crystal & space group & system & method & remark & result \\
\hline
orthorhombic Ta3CN2 & Amm2 & - & PET-OMat-S (machine-learned potential) & - & volume 11.7 Å³/atom \\
monoclinic Ta2TiVO8 & Cm & - & LDA & - & formation enthalpy -3.02 eV per atom \\
trigonal In3P2As & P3m1 & (11-20) slab, film 6.2 angstroms in thickness & LDA & - & VBM depth below vacuum 5.27 eV \\
cubic Mn & Fm-3m & (111) slab, film 14.0 angstroms in thickness & PBE & doubtful & DOS near EF (about ±0.2 eV) 1.232 states/eV per atom \\